Compound  Symmetry  System  Theory  Remark  Result
defect chalcopyrite manganese selenogallate  -  Ge_{Ga} center (site 2 of 2), x_Ge = 25%  PBEsol+SOC  -  total spin moment m_s of the cell 9.083 μ_B; maximum local spin moment 4.119 μ_B; largest orbital moment magnitude on any atom 0.023 μ_B
tetragonal KLaTi₂O₆  P4/mmm  N_{O} center (site 2 of 3), x_N = 16.7%  DFT (r2SCAN)  -  total spin moment m_s of the cell 1 μ_B
TiSn3S6Se2  P3m1  In substituting for Sn (site 3 of 3), 1 in 12  rVV10  doubtful: the moment doesn't fit the electron count, so bands are partly filled on this k-mesh  total spin moment m_s of the cell 0.778 μ_B; maximum local spin moment 0.172 μ_B
tetragonal LiCd₂AlSe₄  I4̄  neutral Vac_{Al} center, supercell size: 40 atoms  hybrid DFT (HSE06)  -  total spin moment m_s of the cell 1 μ_B
Ba3CaSe4  P4/mmm  neutral Ba vacancy (site 1 of 2), 32-atom cell  MS0  doubtful: the moment doesn't fit the electron count, so bands are partly filled on this k-mesh  total spin moment m_s of the cell 1.489 μ_B; maximum local spin moment 0.161 μ_B
trigonal Mg₃Nb₆O₁₁  P3̄m1  Br_{O} center (next to 1 Mg and 3 Nb), substitution level 1/22  optB86b-vdW  doubtful  total spin moment m_s of the cell 0.077 μ_B; maximum local spin moment 0.014 μ_B
rhombohedral Mg₁₂CSe₁₁  R3  distant dopant pair  DFT (PBEsol)  -  total spin moment m_s of the cell 4 μ_B; maximum local spin moment 1.106 μ_B
monoclinic AgCrTiS₄  P2  Ta_{Ti} center (site 2 of 2), substitution level 1/4  DFT (PBEsol)  -  total spin moment m_s of the cell 11 μ_B; maximum local spin moment 2.526 μ_B
orthorhombic K₇NbAs₄  Pmn2₁  neutral Vac_{K} center (9-fold site), supercell size: 24 atoms  DD-RSH-CAM  -  total spin moment m_s of the cell 1 μ_B; maximum local spin moment 0.225 μ_B
Ni2GeO4  Fd-3m  Li substituting for Ge, 1 in 4  DFT (r2SCAN)  -  total spin moment m_s of the cell 13 μ_B; maximum local spin moment 1.593 μ_B
tetragonal Na₂AgPO₄  I4̄2m  neutral Vac_{P} center, supercell size: 32 atoms  MS2  -  total spin moment m_s of the cell 1 μ_B; maximum local spin moment 0.303 μ_B
rhombohedral Y₃MoO₆  R3̄  W_{Mo} center (site 2 of 2), substitution level 1/4  DFT (r2SCAN)  doubtful: the cells may be in different spin or electronic states, so their differences needn't come from the stated change  total spin moment m_s of the cell 6 μ_B
Mg2CdZnTe4  I-42m  Sb substituting for Cd, 1 in 4  PBEsol+D3(BJ)  doubtful  total spin moment m_s of the cell 0.234 μ_B; maximum local spin moment 0.059 μ_B
MgGeAs2  I-42d  Co substituting for Mg, 1 in 8  DFT (PBEsol)  -  total spin moment m_s of the cell 2.926 μ_B; maximum local spin moment 1.776 μ_B
orthorhombic In₈N₃As₅  Pmm2  neutral Vac_{In} center (site 2 of 5), supercell size: 32 atoms  r2SCAN+D3(BJ)  doubtful: the moment doesn't fit the electron count, so bands are partly filled on this k-mesh  total spin moment m_s of the cell 2.222 μ_B; maximum local spin moment 0.763 μ_B
monoclinic ordered K₀.₅Na₀.₅TlBr₂  P2/m  Pb_{Tl} center (site 1 of 2), substitution level 1/8  DFT (r2SCAN)  -  total spin moment m_s of the cell 0.999 μ_B; maximum local spin moment 0.261 μ_B
monoclinic NaZr₂VF₁₁  C2/m  O_{F} center (site 4 of 5), substitution level 1/22  DFT-LDA  -  total spin moment m_s of the cell 5 μ_B; maximum local spin moment 2.285 μ_B
monoclinic ErAgW₂O₈  C2/m  neutral Vac_{O} center (site 1 of 5), supercell size: 24 atoms  DFT (r2SCAN)  -  total spin moment m_s of the cell 6 μ_B; maximum local spin moment 2.918 μ_B
TiS₂I₂  -  vanadium on the Ti site in a sheet, substitution level 1/8  r2SCAN+D3(BJ)  -  total spin moment m_s of the cell 1 μ_B; maximum local spin moment 1.205 μ_B
tetragonal Rb₅NaO₂Te  P4/mmm  neutral Vac_{Rb} center (12-fold site), supercell size: 36 atoms  DFT (r2SCAN)  doubtful  total spin moment m_s of the cell 1 μ_B
RbKSc2S4  P-6m2  neutral S vacancy (site 2 of 2), 32-atom cell  DFT (PBEsol)  doubtful  total spin moment m_s of the cell 0.444 μ_B; maximum local spin moment 0.032 μ_B
trigonal Ba₃ZrTi₂O₉  P3̄m1  neutral Vac_{Ti} center, supercell size: 30 atoms  DFT (r2SCAN)  -  total spin moment m_s of the cell 4 μ_B; maximum local spin moment 0.619 μ_B
stibnite Sb2S3  Pnma  V substituting for Sb (3-fold site), 12.5% V  rVV10  -  total spin moment m_s of the cell 2 μ_B; maximum local spin moment 1.829 μ_B
orthorhombic PbCd₇S₈  Amm2  neutral Vac_{Cd} center (site 3 of 4), supercell size: 32 atoms  r2SCAN+rVV10  doubtful  total spin moment m_s of the cell 0.111 μ_B; maximum local spin moment 0.022 μ_B